DFT results

clean Ta(110), C atom (in C3H7O; bonded to 3 H and C; one of 2 alike) of reacted iPrOH (split into C3H7O (on Ta) and H (on Ta)), coverage 0.81 per nm² by RPBE ΔSCF on r2SCAN+rVV10 geometries (remark: other products may be lower) → core-level C 1s binding energy (from the Fermi level, calibrated to one measured line) 284.89 eV